Simulation summary

compound	space group	case	theory	remark	result
iridium	Fm-3m, #225	isolated 0.67 nm thick (111) slab, 3 atomic layers, with 7.8 O atoms/nm² adsorbed in an ordered layer on the top face	RPBE on rescaled r²SCAN geometries	this method missed its lab check on elements' work functions	average work function of the top and bottom surfaces 5.63 eV
tantalum(III) nitride	P-6m2, #187	isolated 1.78 nm thick (10-10) slab, 14 atomic layers, unlike faces with the top one Ta-terminated	RPBE on rescaled r²SCAN geometries	this method missed its lab check on elements' work functions	average work function of the top and bottom surfaces 5.21 eV
layer of adsorbed F atoms on Mo/Si-terminated tetragonal MoSi2(110)	-	1.25 nm² cell	rev-vdW-DF2	-	work function at a coverage of 8.0 per nm² 6.17 eV; mean net charge per adsorbate from Bader analysis, coverage 8.0 per nm² -0.82 e; work function at a coverage of 15.2 per nm² 7.37 eV; mean net charge per adsorbate from Bader analysis, coverage 15.2 per nm² -0.75 e
nickel monosilicide	Pnma, #62	isolated 1.84 nm thick (010) slab, 11 atomic layers, with 3.5 F atoms/nm² adsorbed in an ordered layer on the top face	RPBE on rescaled r²SCAN geometries	this method missed its lab check on elements' work functions	average work function of the top and bottom surfaces 4.91 eV